In6P2As3Sb [Pmm2], neutral In vacancy (site 4 of 4), 24-atom cell, from the pure elements by GGA-PBEsol (remark: doubtful) => defect formation energy 2.42 eV